According to MACE-MPA-0 (machine-learned potential), Sc₂Fe₃Cu in P6₃/mmc, #194 has a shear modulus (VRH average) of 52.60 GPa, a Hill-averaged Young's modulus of 137.3 GPa, an elastic constant C11 of 203.9 GPa, an elastic constant C12 of 96.26 GPa, an elastic constant C13 of 68.84 GPa and an elastic constant C33 of 186.1 GPa.